Calculated properties

DFT-LDA predicts that orthorhombic GeClBr in Pmn21, #31 has a volume of 26.1 Å³ per atom.
HISS+SOC predicts that monoclinic Cs2KRbAu2P2 in Pm, #6 (under 8 GPa) has a volume of 26.0 Å³ per atom.